Simulation summary

According to r²SCAN, a Ga atom (bonded to 4 O; 3.75 Å from the defect) at an O vacancy (charge +2; the missing O was bonded to 2 In and 1 Ga; nearest metals In at 2.3 Å, Ga at 2.9 Å, In at 3.0 Å, Ga at 3.7 Å and Ga at 3.8 Å) in amorphous InGaZnO₄ (remark: not checked against measurements; a learned potential made the glass; without the cell's charged background, about 0.2 eV higher per unit of positive charge; with the core hole its sign may differ) has an initial-state Ga 1s binding-energy shift (relative to its element's mean in the defect-free film) of -0.36 eV and an initial-state Ga 1s binding-energy shift (relative to the same atom without the defect) of 0.09 eV.